| Compound | System | Theory | Remark | Vertical excitation energy from the VBM to the defect level, initial charge state +1 [eV] |
|---|---|---|---|---|
| monoclinic hafnium oxide | Cr incorporated on the Hf sublattice (CrHf), net spin 1 μB at charge +1 and 2 μB at charge 0 | hybrid DFT (HSE06) | the host also self-traps holes; such energies were too low in their lab check | 1.99 |